Computed values

tetragonal stannous oxide (SnO) (#87), (100)-plane biaxial strain: +1.2% by r2SCAN+rVV10 -> unit cell dimension c 3.298 Å, density 5.212 g/cm^3, mean NN distance 2.102 Å, shortest O nearest-neighbour distance 2.101 Å, maximum first-shell bond length around oxygen 2.135 Å, strain perpendicular to the (100) plane -1.417 %; vs experiment: unstrained SnO (tetragonal, P4/nmm): density = 6.446 g/cm³
orthorhombic Ba3N (#67) by HSE06 hybrid DFT -> DOS within ~0.2 eV of E_F 0.836 states/eV per atom
Al4BP5 (I-4m2) by GFN1-xTB (tight binding) -> elastic modulus C44 50.64 GPa, isotropic Poisson ratio (VRH) 0.283, Vickers hardness predicted by an empirical model 6.255 GPa, v_L (polycrystal) 7.669 km/s, v_t (polycrystal) 4.217 km/s, Debye temperature Θ_D from the average sound velocity 519.9 K
monoclinic SnSSe (#12) by optB88-vdW (remark: doubtful: it includes the strain energy of another functional's geometry) -> E_form -0.47 eV/atom